Relaxed structures from a DFT study of a free-standing (100) film of 6 cation layers cut from rutile (P42/mnm) GeO2; 2×2 cell, with 3 H2O taken up on each face per 51 Å² cell

They can include metastable forms, forms that only their symmetry keeps from distorting, and reference structures, such as a clean host or a free molecule. Many lattices were held, and may come from another functional. Learned potentials proposed many of the starting structures, and made any amorphous part.

A film (24 Ge, 12 H and 54 O atoms), relaxed in r2SCAN+rVV10:
90
Lattice="5.7493 0 0 0 8.8083 0 0 0 29.3" pbc="T T F"
H 2.017 0.906 7.021
H 4.895 0.941 7.035
O 2.697 1.37 7.534
O 5.558 1.406 7.57
O 0.049 5.9 7.716
H 2.24 2.233 7.782
H 5.064 2.246 7.842
H 4.993 6.474 7.832
H 0.781 6.583 7.87
O 1.589 3.711 8.205
O 4.384 3.673 8.234
O 1.376 8.024 8.229
O 4.271 8.013 8.238
Ge 5.704 0.004 9.114
Ge 0.086 4.454 9.051
Ge 2.835 8.76 9.099
Ge 2.959 4.304 9.229
O 1.415 0.958 9.917
O 4.279 0.958 9.926
O 1.501 5.368 9.936
O 4.311 5.384 9.917
O 0.024 3.122 10.484
O 2.894 3.085 10.549
O 2.861 7.543 10.531
O 5.741 7.521 10.508
Ge 1.429 2.202 11.34
Ge 4.335 2.201 11.343
Ge 1.435 6.631 11.339
Ge 4.307 6.638 11.336
O 0.003 1.337 12.182
O 2.874 1.34 12.185
O 2.878 5.757 12.183
O 5.748 5.75 12.167
O 1.441 3.549 12.699
O 4.32 3.547 12.698
O 1.432 7.949 12.715
O 4.313 7.953 12.712
Ge 2.872 0.012 13.548
Ge 0.003 4.421 13.539
Ge 2.879 4.419 13.542
Ge 0 0.002 13.561
O 1.436 0.879 14.395
O 4.314 0.878 14.39
O 1.438 5.285 14.391
O 4.314 5.284 14.391
O 0.003 3.084 14.905
O 2.879 3.083 14.903
O 2.875 7.485 14.915
O 5.747 7.481 14.917
Ge 4.316 2.21 15.741
Ge 1.441 2.22 15.754
Ge 1.436 6.615 15.76
Ge 4.309 6.617 15.763
O 0.001 1.35 16.591
O 2.883 1.347 16.588
O 2.873 5.746 16.602
O 5.743 5.745 16.603
O 1.441 3.543 17.118
O 4.312 3.54 17.121
O 4.315 7.95 17.133
O 1.436 7.957 17.118
Ge 0.008 0.031 17.964
Ge 2.879 0.025 17.96
Ge 2.886 4.403 17.965
Ge 5.73 4.402 17.961
O 1.453 0.935 18.771
O 4.323 0.913 18.793
O 1.421 5.286 18.754
O 4.291 5.323 18.82
O 0.036 3.158 19.376
O 2.9 3.158 19.385
O 0.004 7.585 19.384
O 2.814 7.57 19.366
Ge 1.357 6.507 20.073
Ge 1.479 2.152 20.202
Ge 4.359 2.203 20.186
Ge 4.229 6.657 20.252
O 0.043 1.405 21.064
O 2.938 1.416 21.072
O 2.726 5.913 21.098
O 5.681 5.875 21.068
H 3.533 8.785 21.431
H 2.074 4.435 21.518
H 4.999 4.447 21.458
H 5.071 8.677 21.469
O 4.266 8.103 21.586
O 4.505 3.607 21.73
O 1.617 3.572 21.766
H 2.298 3.109 22.279
H 5.169 3.142 22.264

A film (24 Ge, 12 H and 54 O atoms), relaxed in r2SCAN+rVV10:
90
Lattice="5.7493 0 0 0 8.8083 0 0 0 29.4" pbc="T T F"
H 3.408 0.895 6.993
O 2.858 1.367 7.636
H 0.921 1.783 7.667
O 0.012 1.438 7.781
H 3.31 2.227 7.809
O 5.73 5.914 7.855
H 5.218 2.223 8.043
H 0.76 6.535 7.972
H 4.965 6.552 7.999
O 1.496 3.751 8.338
O 4.287 3.659 8.359
O 1.432 8.007 8.383
O 4.309 8.014 8.374
Ge 0.001 0 9.227
Ge 0.019 4.473 9.189
Ge 2.869 8.732 9.258
Ge 2.875 4.313 9.366
O 4.304 0.96 10.044
O 4.279 5.372 10.049
O 1.455 0.951 10.057
O 1.468 5.382 10.087
O 0.007 3.12 10.607
O 5.744 7.522 10.646
O 2.879 3.087 10.681
O 2.877 7.536 10.683
Ge 1.427 2.2 11.469
Ge 4.332 2.2 11.468
Ge 1.434 6.635 11.483
Ge 4.313 6.633 11.479
O 0.003 1.336 12.31
O 2.879 1.34 12.317
O 5.745 5.748 12.308
O 2.878 5.755 12.322
O 1.436 3.546 12.83
O 4.318 3.545 12.829
O 1.434 7.951 12.85
O 4.316 7.952 12.85
Ge 0.001 0.005 13.694
Ge 2.876 0.014 13.681
Ge 0 4.416 13.674
Ge 2.876 4.416 13.673
O 1.438 0.881 14.526
O 4.316 0.879 14.524
O 1.436 5.282 14.523
O 4.313 5.28 14.526
O 0.002 3.082 15.037
O 2.878 3.081 15.034
O 2.875 7.485 15.046
O 5.747 7.481 15.049
Ge 1.441 2.219 15.885
Ge 4.315 2.21 15.873
Ge 1.436 6.614 15.89
Ge 4.309 6.615 15.892
O 0.001 1.349 16.721
O 2.882 1.346 16.718
O 2.872 5.746 16.733
O 5.743 5.745 16.734
O 1.44 3.542 17.248
O 1.435 7.956 17.248
O 4.311 3.54 17.25
O 4.315 7.949 17.263
Ge 0.006 0.03 18.093
Ge 2.878 0.024 18.089
Ge 2.884 4.403 18.095
Ge 5.729 4.402 18.089
O 1.452 0.934 18.899
O 4.322 0.913 18.922
O 1.42 5.286 18.883
O 4.29 5.323 18.948
O 0.034 3.158 19.505
O 2.898 3.158 19.514
O 0.003 7.585 19.514
O 2.813 7.57 19.496
Ge 1.356 6.505 20.203
Ge 1.477 2.151 20.33
Ge 4.357 2.203 20.315
Ge 4.229 6.655 20.379
O 0.041 1.403 21.191
O 2.936 1.415 21.2
O 2.726 5.911 21.225
O 5.68 5.873 21.195
H 2.073 4.434 21.644
H 4.998 4.447 21.585
H 5.071 8.676 21.597
H 3.533 8.782 21.561
O 4.266 8.101 21.715
O 1.615 3.572 21.892
O 4.503 3.607 21.858
H 2.294 3.108 22.407
H 5.166 3.142 22.393

A film (24 Ge, 12 H and 54 O atoms), relaxed in r2SCAN+rVV10:
90
Lattice="5.7493 0 0 0 8.8083 0 0 0 29.4" pbc="T T F"
H 0.036 5.504 7.004
H 1.108 1.531 7.724
O 2.7 1.181 7.816
O 0.115 1.32 7.828
H 3.233 1.984 7.914
O 5.717 5.88 7.888
H 5.343 2.143 7.969
H 1.128 6.999 8.222
H 4.595 7.032 8.177
O 1.509 3.726 8.312
O 4.32 3.599 8.359
O 1.386 7.952 8.387
O 4.351 7.985 8.368
Ge 0.029 4.469 9.144
Ge 2.866 0.029 9.213
Ge 5.746 0.045 9.292
Ge 2.896 4.262 9.32
O 4.276 5.342 10.04
O 1.429 0.864 10.142
O 4.31 0.928 10.056
O 1.476 5.356 10.072
O 0.014 3.092 10.603
O 2.88 7.53 10.604
O 5.735 7.496 10.608
O 2.874 3.048 10.656
Ge 1.439 6.625 11.445
Ge 4.301 6.618 11.445
Ge 1.422 2.202 11.482
Ge 4.333 2.215 11.475
O 2.882 1.347 12.318
O 5.742 1.344 12.324
O 2.874 5.766 12.309
O 5.744 5.754 12.292
O 1.438 3.556 12.821
O 4.313 3.561 12.815
O 1.434 7.953 12.816
O 4.312 7.95 12.819
Ge 2.874 0.006 13.663
Ge 2.874 4.425 13.666
Ge 5.748 4.428 13.66
Ge 5.748 8.803 13.677
O 1.436 0.871 14.514
O 4.313 0.866 14.517
O 1.435 5.284 14.515
O 4.311 5.283 14.516
O 0 3.08 15.018
O 2.878 3.079 15.018
O 2.873 7.481 15.03
O 5.747 7.476 15.032
Ge 1.44 2.217 15.869
Ge 4.315 2.207 15.858
Ge 1.435 6.616 15.881
Ge 4.307 6.617 15.883
O 2.881 1.348 16.707
O 0.001 1.35 16.71
O 2.872 5.747 16.723
O 5.742 5.747 16.724
O 1.439 3.543 17.233
O 4.311 3.539 17.237
O 1.435 7.958 17.236
O 4.314 7.951 17.251
Ge 0.006 0.032 18.082
Ge 2.878 0.026 18.079
Ge 2.885 4.401 18.082
Ge 5.728 4.401 18.078
O 1.452 0.934 18.89
O 4.322 0.914 18.911
O 1.42 5.285 18.871
O 4.29 5.321 18.937
O 0.035 3.157 19.494
O 2.898 3.157 19.503
O 0.002 7.585 19.502
O 2.813 7.57 19.483
Ge 1.355 6.506 20.19
Ge 1.478 2.151 20.321
Ge 4.358 2.204 20.305
Ge 4.228 6.656 20.369
O 0.042 1.404 21.182
O 2.937 1.416 21.19
O 2.725 5.912 21.215
O 5.68 5.874 21.185
H 3.532 8.784 21.55
H 2.073 4.435 21.635
H 4.999 4.448 21.575
H 5.07 8.675 21.588
O 4.264 8.101 21.705
O 4.505 3.607 21.847
O 1.617 3.572 21.883
H 2.298 3.108 22.396
H 5.169 3.142 22.382

A film (24 Ge, 12 H and 54 O atoms), relaxed in r2SCAN+rVV10:
90
Lattice="5.7493 0 0 0 8.8083 0 0 0 29.5" pbc="T T F"
H 2.913 5.503 6.993
H 3.981 1.529 7.713
O 5.575 1.177 7.805
O 2.989 1.316 7.818
H 0.361 1.979 7.902
O 2.842 5.878 7.877
H 2.466 2.14 7.957
H 1.721 7.028 8.165
H 4.003 6.995 8.21
O 1.446 3.594 8.345
O 4.384 3.724 8.294
O 4.26 7.948 8.375
O 1.477 7.981 8.357
Ge 2.904 4.465 9.13
Ge 5.74 0.024 9.2
Ge 2.871 0.04 9.281
Ge 0.021 4.258 9.304
O 1.436 0.922 10.046
O 1.401 5.336 10.027
O 4.303 0.858 10.13
O 4.351 5.35 10.06
O 5.749 3.042 10.638
O 2.889 3.087 10.586
O 0.006 7.522 10.589
O 2.861 7.488 10.593
Ge 1.427 6.611 11.43
Ge 4.315 6.619 11.432
Ge 1.458 2.212 11.46
Ge 4.296 2.199 11.466
O 0.008 1.346 12.305
O 2.868 1.343 12.31
O 2.87 5.749 12.28
O 0 5.762 12.298
O 1.438 3.558 12.797
O 4.314 3.553 12.801
O 1.438 7.948 12.799
O 4.308 7.951 12.795
Ge 0.002 0.002 13.643
Ge 2.876 4.42 13.645
Ge 0 4.417 13.654
Ge 2.871 8.8 13.658
O 1.437 0.858 14.506
O 4.311 0.858 14.497
O 1.439 5.273 14.504
O 4.311 5.276 14.503
O 0 3.065 14.998
O 2.875 3.064 14.99
O 2.876 7.47 15.006
O 5.748 7.475 15.005
Ge 4.31 2.196 15.838
Ge 1.439 2.206 15.853
Ge 1.436 6.617 15.855
Ge 4.314 6.621 15.863
O 2.877 1.345 16.701
O 5.746 1.348 16.705
O 0.002 5.752 16.702
O 2.876 5.758 16.707
O 1.447 3.547 17.196
O 4.306 3.544 17.19
O 1.438 7.964 17.205
O 4.308 7.952 17.223
Ge 2.897 4.411 18.043
Ge 5.736 4.398 18.037
Ge 0.004 0.016 18.068
Ge 2.866 0.008 18.07
O 1.445 0.918 18.913
O 4.3 0.883 18.909
O 1.439 5.243 18.863
O 4.329 5.288 18.916
O 5.742 3.059 19.373
O 0.041 7.553 19.44
O 2.875 3.124 19.457
O 2.841 7.539 19.473
Ge 4.311 2.242 20.223
Ge 1.462 6.461 20.196
Ge 1.431 2.225 20.302
Ge 4.345 6.667 20.369
O 5.7 1.341 21.127
O 2.916 1.373 21.146
O 2.886 5.796 21.155
O 0.076 5.928 21.206
H 3.161 0.42 21.336
H 5.442 0.388 21.292
H 3.907 4.342 21.546
H 1.8 4.182 21.598
O 4.282 8.08 21.623
O 1.266 3.379 21.697
O 4.429 3.518 21.686
H 5.422 3.73 21.79
H 4.351 7.705 22.507

A film (24 Ge, 12 H and 54 O atoms), relaxed in r2SCAN+rVV10:
90
Lattice="5.7493 0 0 0 8.8083 0 0 0 29.5" pbc="T T F"
H 2.923 5.506 6.991
H 3.989 1.531 7.71
O 5.583 1.18 7.803
O 2.997 1.32 7.816
H 0.369 1.982 7.899
O 2.851 5.881 7.875
H 2.475 2.143 7.955
H 1.728 7.031 8.163
H 4.01 6.999 8.208
O 1.455 3.597 8.344
O 4.394 3.729 8.293
O 1.484 7.984 8.356
O 4.267 7.951 8.374
Ge 2.913 4.469 9.129
Ge 5.747 0.027 9.199
Ge 2.878 0.043 9.28
Ge 0.03 4.261 9.303
O 1.443 0.926 10.044
O 1.409 5.34 10.025
O 4.31 0.862 10.129
O 4.359 5.353 10.059
O 0.007 3.046 10.638
O 2.897 3.091 10.586
O 0.012 7.526 10.588
O 2.868 7.492 10.593
Ge 1.433 6.615 11.43
Ge 4.321 6.622 11.431
Ge 1.465 2.216 11.459
Ge 4.304 2.203 11.466
O 0.014 1.349 12.304
O 2.874 1.346 12.31
O 0.006 5.765 12.297
O 2.876 5.753 12.279
O 1.443 3.562 12.798
O 4.319 3.557 12.803
O 1.444 7.952 12.799
O 4.314 7.955 12.796
Ge 0.005 0.006 13.643
Ge 2.88 4.425 13.646
Ge 0.004 4.422 13.655
Ge 2.878 8.804 13.658
O 1.442 0.861 14.503
O 4.316 0.866 14.5
O 1.443 5.279 14.504
O 4.315 5.281 14.504
O 0.006 3.072 15.001
O 2.877 3.07 14.994
O 0.005 7.479 15.006
O 2.878 7.475 15.007
Ge 1.444 2.201 15.842
Ge 4.314 2.21 15.852
Ge 1.44 6.621 15.858
Ge 4.317 6.625 15.863
O 2.876 1.348 16.701
O 0.007 1.353 16.705
O 0.007 5.754 16.703
O 2.875 5.761 16.709
O 1.448 3.544 17.204
O 4.307 3.551 17.198
O 1.444 7.958 17.222
O 4.316 7.967 17.209
Ge 0.019 4.402 18.042
Ge 2.861 4.418 18.048
Ge 0.013 0.022 18.07
Ge 2.873 0.012 18.071
O 1.452 0.907 18.933
O 4.307 0.908 18.888
O 1.432 5.284 18.929
O 4.322 5.259 18.857
O 5.734 3.065 19.385
O 5.726 7.565 19.446
O 2.895 3.132 19.47
O 2.915 7.544 19.469
Ge 4.314 2.182 20.232
Ge 4.316 6.488 20.183
Ge 1.437 2.305 20.312
Ge 1.433 6.657 20.392
O 0.002 1.344 21.138
O 2.88 1.379 21.154
O 2.92 5.809 21.162
O 5.688 5.931 21.205
H 0.246 0.386 21.254
H 2.636 0.42 21.318
H 1.786 4.272 21.579
H 3.918 4.27 21.597
O 1.492 8.088 21.617
O 4.442 3.445 21.709
O 1.27 3.461 21.706
H 5.434 3.685 21.808
H 1.426 7.73 22.509

A film (24 Ge, 12 H and 54 O atoms), relaxed in r2SCAN+rVV10:
90
Lattice="5.7493 0 0 0 8.8083 0 0 0 29.5" pbc="T T F"
H 2.892 5.526 6.991
H 4.631 1.479 7.694
O 5.623 1.239 7.794
O 3.045 1.255 7.797
H 0.399 2.064 7.904
H 2.53 2.066 7.922
O 2.825 5.882 7.884
H 1.678 7.024 8.185
H 4.071 6.99 8.249
O 1.396 3.603 8.339
O 4.377 3.725 8.296
O 4.314 7.948 8.367
O 1.435 7.982 8.351
Ge 2.883 4.452 9.108
Ge 2.879 0.1 9.192
Ge 0 4.282 9.317
Ge 0.001 8.786 9.274
O 1.421 0.928 10.035
O 1.401 5.339 10.031
O 4.33 0.862 10.119
O 4.34 5.359 10.054
O 2.884 3.081 10.575
O 5.744 3.056 10.646
O 0.009 7.51 10.615
O 2.864 7.508 10.57
Ge 1.443 6.613 11.431
Ge 4.303 6.621 11.432
Ge 1.456 2.216 11.456
Ge 4.297 2.202 11.462
O 0.009 1.347 12.303
O 2.868 1.34 12.298
O 0 5.761 12.296
O 2.872 5.752 12.282
O 1.44 3.558 12.798
O 4.31 3.553 12.803
O 1.441 7.949 12.8
O 4.308 7.953 12.797
Ge 0.001 0.004 13.643
Ge 5.749 4.422 13.649
Ge 2.875 4.419 13.651
Ge 2.874 8.803 13.656
O 1.438 0.861 14.501
O 4.312 0.866 14.497
O 1.439 5.276 14.503
O 4.31 5.278 14.504
O 0.002 3.07 14.999
O 2.873 3.068 14.995
O 0.001 7.477 15.005
O 2.874 7.473 15.007
Ge 1.439 2.199 15.842
Ge 4.311 2.208 15.852
Ge 1.436 6.619 15.857
Ge 4.313 6.623 15.862
O 0.003 1.35 16.704
O 2.872 1.346 16.7
O 0.003 5.752 16.702
O 2.871 5.758 16.708
O 1.443 3.541 17.204
O 4.303 3.548 17.198
O 1.44 7.955 17.221
O 4.312 7.964 17.208
Ge 0.015 4.4 18.041
Ge 2.856 4.415 18.047
Ge 0.009 0.019 18.069
Ge 2.87 0.01 18.07
O 1.448 0.904 18.932
O 4.303 0.905 18.887
O 1.428 5.282 18.928
O 4.317 5.256 18.856
O 5.731 3.063 19.385
O 5.722 7.562 19.446
O 2.892 3.129 19.469
O 2.911 7.541 19.469
Ge 4.312 2.179 20.231
Ge 4.312 6.485 20.183
Ge 1.434 2.302 20.311
Ge 1.429 6.654 20.391
O 5.748 1.342 21.137
O 2.877 1.376 21.153
O 2.916 5.806 21.161
O 5.684 5.928 21.204
H 0.243 0.384 21.254
H 2.633 0.417 21.317
H 1.783 4.269 21.579
H 3.914 4.267 21.597
O 1.488 8.085 21.617
O 4.439 3.442 21.709
O 1.267 3.458 21.705
H 5.431 3.682 21.808
H 1.422 7.727 22.509
